First-principles data

Task: estimate the WC result for Mn3Pd3SiGe2 in P-62m.
Answer: density of states within about 0.4 eV of the Fermi level 0.440 states/eV per atom, spin polarisation near the Fermi level -55.96 % and largest spin moment on one atom 3.236 μB

Task: estimate the vdW-DF-cx result for Ga substituting for Ta (site 2 of 2) in TaC in P63mc (1 in 16).
Answer: density of states within about 0.4 eV of the Fermi level 0.425 states/eV per atom

Q: What does PBE+D3(BJ) give for VMo2WS8 in Pmm2, No. 25?
A: The density of states within about 0.4 eV of the Fermi level is 0.245 states/eV per atom.

Task: estimate the LAK result for a Bi_Te center (next to 2 Mo and 1 Re) in ReMoS2Te2 in Imm2, No. 44 (12.5% Bi) (remark: doubtful: the average over energy may be far from the value at the Fermi level itself, and can even change the other way).
Answer: density of states within about 0.4 eV of the Fermi level 0.303 states/eV per atom

Q: What does GGA-PBE give for a B_C center (next to 3 Mo and 3 Ti) in Al2Mo3TiC2 in P3m1, No. 156 (1 in 8)?
A: The density of states within about 0.4 eV of the Fermi level is 0.456 states/eV per atom.

Task: estimate the r²SCAN result for Ni4PtIrCo2Si8 in Pm, No. 6.
Answer: density of states within about 0.4 eV of the Fermi level 0.289 states/eV per atom

Task: estimate the GGA-PBEsol result for a B_Ni center (next to 8 Fe and 4 Pt) in Ni2PtCoFe4 in P4/mmm, No. 123 (1 in 8).
Answer: density of states within about 0.4 eV of the Fermi level 0.909 states/eV per atom, spin polarisation near the Fermi level -18.75 %, net spin moment of the cell 51.67 μB and largest spin moment on one atom 2.592 μB

Q: What does PBE+D3(BJ) give for Pt4S2Se5Te in Cm, No. 8?
A: The density of states within about 0.4 eV of the Fermi level is 0.249 states/eV per atom.

Q: What does GGA-PBEsol give for AuCu2Sn3 in Cm?
A: The density of states within about 0.4 eV of the Fermi level is 0.379 states/eV per atom.

Task: estimate the GGA-PBEsol result for an As_Si center (next to 4 Pd and 2 Pt) in PdPtSi2 in P4mm, No. 99 (1 in 16).
Answer: density of states within about 0.4 eV of the Fermi level 0.265 states/eV per atom

Q: What does LDA give for a Ga_In[0] center in Ga2InAs2Sb in P3m1, No. 156 (24-atom cell) (remark: doubtful)?
A: The density of states within about 0.4 eV of the Fermi level is 0.045 states/eV per atom.

Task: estimate the LDA result for Al3CuCoIr in P4mm, No. 99.
Answer: density of states within about 0.4 eV of the Fermi level 0.329 states/eV per atom and largest spin moment on one atom 0.000 μB

Task: estimate the rSCAN result for SnTaBa2O6 in Fm-3m, No. 225.
Answer: density of states within about 0.4 eV of the Fermi level 0.169 states/eV per atom

Task: estimate the GGA-PBEsol result for InCo2TiN in P4/mmm, No. 123.
Answer: density of states within about 0.4 eV of the Fermi level 0.850 states/eV per atom, spin polarisation near the Fermi level -18.53 %, highest zone-centre vibration of the computed cell 695.0 cm⁻¹, largest spin moment on one atom 0.930 μB and energy of mixing from Ti3InN and Co3InN in the Pm-3m structure 3.398 meV/atom

Task: estimate the r²SCAN+D3(BJ)-ATM result for Pt2Ge in I4/mmm, No. 139.
Answer: density of states within about 0.4 eV of the Fermi level 0.254 states/eV per atom

Task: estimate the GGA-PBEsol result for A15 niobium-tin in Pm-3n, No. 223.
Answer: density of states within about 0.4 eV of the Fermi level 1.156 states/eV per atom

Q: What does GGA-PBEsol give for a S_N center in NbTaCN in P3m1, No. 156 (1 in 9)?
A: The density of states within about 0.4 eV of the Fermi level is 0.468 states/eV per atom.

Task: estimate the AM05 result for In substituting for Zn in PdZnAl4 in I222 (under -1.2% of biaxial strain in the (100) plane, 1 in 4).
Answer: density of states within about 0.4 eV of the Fermi level 0.342 states/eV per atom

Task: estimate the GGA-PBE result for HfZrCN in P3m1.
Answer: density of states within about 0.4 eV of the Fermi level 0.307 states/eV per atom

Q: What does rev-vdW-DF2 give for N substituting for Ge (next to 3 Ge and 1 Sn) in Sn4SiGe5 in R3m (6.67% N)?
A: The density of states within about 0.4 eV of the Fermi level is 0.224 states/eV per atom.

Q: What does AM05 give for O substituting for N (site 2 of 2) in Zr4CN3 in R-3m (8.33% O) (remark: doubtful: the k-mesh, or the interpolation on it, may be too coarse)?
A: The density of states within about 0.4 eV of the Fermi level is 0.288 states/eV per atom.

Q: What does PBE+D3 give for a v_Te[0] center (next to 4 La and 1 Lu) in a sheet of LaLuTe6 (32-atom cell) (remark: doubtful)?
A: The density of states within about 0.4 eV of the Fermi level is 0.251 states/eV per atom.

Q: What does RPBE give for tungsten?
A: The density of states within about 0.4 eV of the Fermi level is 0.455 states/eV per atom.

Task: estimate the r²SCAN result for a neutral P vacancy in NbPS in Immm (30-atom cell) (remark: doubtful).
Answer: density of states within about 0.4 eV of the Fermi level 0.463 states/eV per atom

Q: What does optB86b-vdW give for a Ge_Si[0] center (site 2 of 6) in Si6CGe5 in P3m1, No. 156 (36-atom cell)?
A: The density of states within about 0.4 eV of the Fermi level is 0.086 states/eV per atom.

Task: estimate the WC result for CoMg3Si2O8 in Pmc2_1, No. 26 (remark: doubtful).
Answer: density of states within about 0.4 eV of the Fermi level 0.255 states/eV per atom and spin polarisation near the Fermi level -99.96 %

Task: estimate the GGA-PBE result for AgFe3 in Pm-3m, No. 221.
Answer: density of states within about 0.4 eV of the Fermi level 0.987 states/eV per atom, spin polarisation near the Fermi level -65.66 % and largest spin moment on one atom 2.667 μB

Q: What does r²SCAN give for Ga substituting for Ge in W2GeSi3 in Cm (16.7% Ga)?
A: The density of states within about 0.4 eV of the Fermi level is 0.172 states/eV per atom.

Q: What does GGA-PBEsol give for a Ti_V center in VMnO4 in Cmmm, No. 65 (25% Ti) (remark: doubtful)?
A: The density of states within about 0.4 eV of the Fermi level is 0.359 states/eV per atom and the spin polarisation near the Fermi level is -12.03 %.

Q: What does r²SCAN give for Pt3NaB in P6/mmm, No. 191?
A: The density of states within about 0.4 eV of the Fermi level is 0.274 states/eV per atom.

Task: estimate the GGA-PBEsol result for Zr substituting for Hf (4-fold site) in Hf3Ge2 in P4/mbm (1 in 18).
Answer: density of states within about 0.4 eV of the Fermi level 0.640 states/eV per atom

Task: estimate the GGA-PBE result for tricobalt tetrasulfide in I4_1/amd, No. 141.
Answer: density of states within about 0.4 eV of the Fermi level 0.662 states/eV per atom